DFT results

[r2SCAN meta-GGA] TlGdTi2O6 (space group Pmn21), (001) surface (remark: may be polar): surface energy = 0.90 J/m²
[r2SCAN+rVV10] Rh3Ge2Sb (space group P6/mmm), (10-11) surface (remark: perhaps lowered by a distortion): surface energy = 1.41 J/m²
[r2SCAN meta-GGA] Fe2Pd (space group I4/mmm), (101) surface: surface energy = 1.87 J/m²
[r2SCAN meta-GGA] Pt5Si3 (space group Pbam), (101) surface (remark: perhaps lowered by a distortion): surface energy = 1.19 J/m²
[r2SCAN meta-GGA] ordered Sn0.3Ge0.5Si0.2O2 (space group No. 3), (010) face: surface energy = 1.34 J/m²
[r2SCAN+rVV10] AgNb3 (space group No. 223), (111) face: surface energy = 2.37 J/m²
[r2SCAN meta-GGA] ZnSiSbAs (space group No. 9), (31-2) face: surface energy = 0.73 J/m²
[r2SCAN meta-GGA] AlGa2Pt2 (space group No. 156), (11-20) face: surface energy = 1.23 J/m²
[r2SCAN meta-GGA] NbTa3Tl2O11 (space group No. 15), (011) face: surface energy = 0.91 J/m²
[DFT (PBEsol)] MgLa2Si2S2 (space group No. 166), (10-14) face: surface energy = 0.76 J/m²
[r2SCAN meta-GGA] CuNi2Ra2 (space group No. 164), (0001) face, non-spin-polarized: surface energy = 0.22 J/m²
[r2SCAN meta-GGA] InSbO3 (space group No. 62), (001) face: surface energy = 0.26 J/m²
[r2SCAN meta-GGA] half-Heusler AuLiSb, (331) face: surface energy = 0.28 J/m²
[r2SCAN+rVV10] BiSb3O6 (space group No. 4), (010) face: surface energy = 0.34 J/m²
[r2SCAN+rVV10] RhBiTe (space group No. 198), (201) face: surface energy = 1.22 J/m²
[r2SCAN+rVV10] ordered Hg0.25Zn0.75S (space group No. 215), (310) face: surface energy = 0.70 J/m²
[r2SCAN meta-GGA] AlCdSiAs3 (space group No. 20), (011) face: surface energy = 0.70 J/m²
[r2SCAN+rVV10] ordered K0.5Na0.5SbSe2 (space group No. 1), (100) face (remark: may be polar): surface energy = 0.25 J/m²
[r2SCAN+rVV10] TiGeCl6 (space group No. 146), (11-26) face: surface energy = 0.22 J/m²
[r2SCAN meta-GGA] TaNS (space group P213), (221) surface: surface energy = 1.16 J/m²
[r2SCAN meta-GGA] Hf3CN (space group No. 70), (013) face: surface energy = 1.97 J/m²
[r2SCAN meta-GGA] Cd3Pd2La (space group No. 191), (10-10) face: surface energy = 0.88 J/m²
[r2SCAN meta-GGA] GaSiCN (space group P3m1), (20-21) surface (remark: may be polar): surface energy = 2.98 J/m²
[r2SCAN meta-GGA] MgBaO2 (space group No. 152), (10-12) face: surface energy = 1.10 J/m²